{"compound": "BN (boron nitride)", "space_group": "F-43m, #216", "system": "Ti at the B position (TiB)", "method": "r²SCAN with HSE06 band edges", "remark": "this method missed its lab check", "q_max (stable charge states) [e]": 1, "lowest charge state that is stable [e]": -1}
{"compound": "the gas-phase ion-pair formation e⁻ + Se(iPr) → Se⁻ + iPr⁺ + e⁻", "method": "r²SCAN-D4//ωB97X-D3(BJ)", "remark": "not checked against measurements", "thermochemical threshold at 0 K [eV]": 7.81}
{"compound": "β-Ga2O3", "space_group": "C2/m", "system": "N on O's site, on the O site with 3 Ga neighbours at a mean 1.91 Å, net spin 1 μB at charge +4 and 0 μB at charge +3", "method": "HSE06", "remark": "it has rearranged away from the named sites; the same atoms are lower as another defect; one charge is never the lowest (negative U); the spin is unsure; such energies were too low in their lab check", "vertical optical emission energy, conduction band to defect, charge +4 before capture [eV]": 1.44}
{"compound": "the reaction CH3O* → CH3* + O* on N/Ti-terminated TiN(100)", "method": "harmonic transition-state theory on RPBE//rev-vdW-DF2", "remark": "a structure isn't fully relaxed", "lg(k_fwd/s⁻¹) at 200 °C": -8.0, "lg(k_fwd/s⁻¹) at 300 °C": -4.3, "lg(k_fwd/s⁻¹) at 400 °C": -1.7, "log10 of the reverse rate constant in s⁻¹ at 300 °C, per site at unit coverages": -7.1}
{"compound": "a-InGaZnO4 (cooling rate 270 K/ps)", "system": "Zn atom (bonded to 4 O at 1.93 to 2.06 Å), quenched structure 6, no defects", "method": "r2SCAN", "remark": "such values missed their lab check; a learned potential made the glass", "⁶⁷Zn NQCC (C_Q) [MHz]": 39.4, "electric field gradient asymmetry parameter": 0.20}
{"compound": "wurtzite zinc(II) oxide", "space_group": "P63mc, #186", "system": "vacancy-H pair (v_O–H_i), charge +1, atom: O with 4 Zn at 1.91 to 2.02 Å, 3.2 Å from the defect", "method": "r²SCAN ΔSCF", "remark": "such values missed their lab check; the H fills the vacancy", "O 1s core-level shift (CLS) referenced to the ideal bulk crystal [eV]": 0.59, "initial-state contribution to the O 1s core-level shift relative to the perfect crystal [eV]": 0.61, "core-hole screening component of the oxygen 1s XPS chemical shift vs. the defect-free crystal [eV]": -0.02}
{"compound": "the aqueous equilibrium [TiO(OH)4]²⁻ + C6H6O2 ⇌ [TiO(C6H4O2)(OH)2]²⁻ + 2 H2O", "system": "ligand, in any protonation state: catecholate", "method": "DLPNO-CCSD(T)/CBS//B3LYP-D4 plus ωB97M-V/SMD solvation with no outer waters", "remark": "not checked against measurements, and ωB97M-V/SMD's mean absolute error on binding constants is 8.1 log units", "log_10 K (25 °C)": 14.0}
{"compound": "single gas-phase pair of neutral Mg and Mo atoms", "system": "lowest-energy state found, with respect to the isolated atoms", "method": "scalar-relativistic MP2", "remark": "not checked against measurements", "interaction energy at a separation of 0.25 Å [eV]": 5798.0, "interaction energy at a separation of 0.3 Å [eV]": 3775.4, "interaction energy at a separation of 0.35 Å [eV]": 2592.9, "interaction energy at a separation of 0.4 Å [eV]": 1861.9, "interaction energy at a separation of 0.45 Å [eV]": 1370.8, "interaction energy at a separation of 0.5 Å [eV]": 1007.4}